compound, space group, measured, theory, remark, result
AgAl3, P4/mmm, -, PBEsol, doubtful, average Fermi velocity 11.10 10⁵ m/s
AlAsO4 (aluminum arsenate), "I-4, No. 82", "AlAsO4 (P3121): formation enthalpy = -1431.1 kJ/mol, or -2.4721 eV/atom (298.15 K)", TPSS, -, heat of formation -2.01 eV per atom
Ta2Br, "C2/m, No. 12", -, r2SCAN, -, heat of formation 0.12 eV per atom
WTaS2Se2, "P3m1, No. 156", -, LDA, -, mean density of states in a window of roughly ±0.2 eV centred on E_F 0.438 states/eV per atom